Simulation summary

Crystal; Space group; System; Functional; Remark; Work function [eV]
AuAg₅Zn₆ (010); #65; film thickness 19.7 Å; DFT-r2SCAN; doubtful: the k-mesh, or the interpolation on it, may be too coarse; 4.6
CoNiCu₃; -; (112̄0)-cut slab, thickness: approx. 7 Å; DFT-PBEsol; -; 4.5